Calculated properties

| Compound | System | Theory | Remark | Result |
|---|---|---|---|---|
| polar orthorhombic (Pca21) ZrO2 with Te on 12.5% of the cation sites | stress-free, one quasi-random Zr28Te4O64 cell, uniform polarization reversal through the tetragonal structure | r2SCAN+rVV10 | this method missed its lab check; the tetragonal structure is distorted; real films switch at far lower fields | ideal coercive field from the steepest point of the switching energy profile, forward 34.0 MV/cm; backward intrinsic coercive field (maximum-slope estimate from the switching path) 25.9 MV/cm |
| amorphous oxide with a metal composition of In:Ga:Zn = 4:1:1 | In atom (with a share of the trapped electrons; neighbours O at 2.16, 2.22, 2.25, 2.27 and 2.61 Å; nearest metal In at 2.73 Å; 5.83 Å from the defect) at an O vacancy holding one H (charge -1; as H on metal; the missing O was bonded to 3 In and 1 Zn; nearest metals Zn at 1.6 Å, In at 2.1 Å, In at 2.2 Å, In at 3.6 Å and In at 3.7 Å) | DFT (r2SCAN) | a learned potential made the glass; it may ionize in a larger cell; metals trap two of the electrons, and in HSE06 such forms are almost never as stable as charge +1; includes a lasting rearrangement of the glass | s-electron gain inside the atomic sphere vs. the same atom with no defect 0.07 |
| monoclinic (P21/c) ZrO2 with Be on 3.12% of the cation sites and compensating vacancies on 1.56% of the O sites | clamped to the polar phase's (001) plane at 0% biaxial strain, in its own lowest orientation, one quasi-random Zr31BeO63 cell | DFT (r2SCAN) | not checked against measurements | average low-frequency dielectric constant at constant strain 20.0; ε⊥ at constant strain (long axis ∥ film normal, twofold axis in the film plane) 16.7; average high-frequency dielectric constant ε∞ 4.79; smallest principal component of the clamped static dielectric tensor 16.5; median principal value of the static relative permittivity tensor, constant strain 21.7; largest principal static εr at constant strain 21.9 |
| single Au adatom at an A step (with a square microfacet) of Cu(111) | - | transition-state theory on PBEsol with r2SCAN+rVV10's prefactor | the same calculation in r2SCAN+rVV10 missed its lab check on barriers; the prefactor is assumed, and may be tenfold off | exchange rate per path for step descent at 25 °C 2.1e+06 s⁻¹; exchange rate per path for step descent at 100 °C 3e+07 s⁻¹; exchange rate per path for step descent at 250 °C 6.2e+08 s⁻¹; exchange rate per path for step descent at 400 °C 3.3e+09 s⁻¹ |